Computed values

We ran HSE06 on orthorhombic Zn2RaO3 [Immm] and found that its computed direct band gap is 3.41 eV, its computed electronic band gap E_g with SOC included is 2.90 eV, its density ρ is 8.11 g/cm³ and its formation energy with respect to competing phases is 52 meV atom⁻¹. When DyAuTl2 [I4/mmm] is calculated with r²SCAN (remark: 4f moments left out), the magnetization M is 0.0 μB per atom. When orthorhombic WYN2(101) surface [Pnma] is calculated with r²SCAN, the surface energy per unit area is 2.1 J/m2. We ran r2SCAN0 on monoclinic Ca3Tl4O9 [Cm] (remark: without LO-TO splitting) and found that its highest optical phonon frequency at Γ is 626 cm-1. We ran r²SCAN on trigonal Zn2MoHf3(01-12) surface [P-3m1] and found that its WF is 4.4 eV. We ran HSE06 on tetragonal Mg2SeS [P-4m2] and found that its computed VBM–CBM gap is 3.9 eV. We ran r²SCAN on κ-CoMo4Zr9 and found that its width of the hyperbolic energy window is 0.00 eV, its chroma √(a*² + b*²) is 2, its CIELAB L* is 81.7, its CIE a* is 0.00, its b* value is 2 and its lowest of the three principal plasma energies is 1.93 eV. When cubic SnCuLi2 [F-43m] is calculated with r²SCAN, the charge-current spin polarization P_j (majority spin positive) is 0.00 %, the lowest intraband plasma frequency over all polarization directions is 6.87 eV, the ω_p (maximum over directions) is 6.87 eV, the electron mean free path–resistivity product λρ_0 is 11.1 10⁻¹⁶ Ω m², the (ρλ)_min (best transport axis) is 11.1 10⁻¹⁶ Ω m² and the resistivity–mean free path product along the least favorable axis is 11.1 10⁻¹⁶ Ω m². When stannite CuZn2GaSe4 [I-42m] (temperature: 300) is calculated with Boltzmann equation in PBEsol, the average lattice thermal conductivity at 300 K from the Boltzmann transport equation (PBEsol) is 10.76 W/(m·K), the smallest eigenvalue of κ_lat (PBEsol, phonon BTE, T = 300 K) is 10.63 W/(m·K), the κ_L,max/κ_L,min at 300 K from the PBEsol phonon BTE is 1.04, the average phonon linewidth-to-frequency ratio at 300 K from the Boltzmann transport equation with PBEsol is 1.47 % and the relative contribution of phonon coherences to the lattice thermal conductivity at 300 K (BTE, PBEsol) is 1.45 %. We ran r²SCAN on tetragonal GaBe2Ti2 [P4/mbm] and found that its density ρ is 4.73 g/cm³, its formation energy with respect to competing phases is 13 meV atom⁻¹, its cohesive energy per atom is 4.32 eV atom⁻¹ and its DOS at E_F is 0.41 per eV per atom. We ran r2SCAN+rVV10 on monoclinic AlGaTe3 [Cc] and found that its density ρ is 5.07 g/cm³, its formation energy with respect to competing phases is 2 meV atom⁻¹ and its cohesive energy per atom is 3.31 eV atom⁻¹. When tetragonal SnMgP2 [I-42d] (carriers: holes) is calculated with PBEsol, with HSE06's band energies, the relative contribution of acoustic modes to the resistivity of holes, to the nearest 5% is 15 % and the hole density-of-states effective mass (HSE06 bands) is 0.66 m₀.